* intermetallic Li4BaAg2 (P42/mnm): DFT (r2SCAN) magnitude of C_Q(Ba) 14.8 MHz, frequency of the uppermost Ba NQR line 8.14 MHz, EFG V_zz (Ag) 7.74 ×10²¹ V/m², η of the EFG at Ag 0.48
* C20H24N2O14Rb2 (P-1): r2SCAN+rVV10 shear modulus μ 6.8 GPa, Young's modulus 18.4 GPa, Poisson ratio (ν) 0.35, ρ 1.92 g cm⁻³, bulk modulus under hydrostatic loading 17.7 GPa, Ranganathan–Ostoja-Starzewski anisotropy index 2.4
* PbMgO3 (R3c): hybrid DFT (HSE06) computed E_g (direct) 2.10 eV, computed band gap including spin-orbit coupling 2.07 eV, computed SOC-corrected minimum direct gap 2.09 eV
* intermetallic Ba2PtCu (P21/m): DFT (r2SCAN) EFG V_zz (Cu) 5.24 ×10²¹ V/m², η of the EFG at Cu 0.74, magnitude of C_Q(Cu) 27.8 MHz, frequency of the uppermost Cu NQR line 15.1 MHz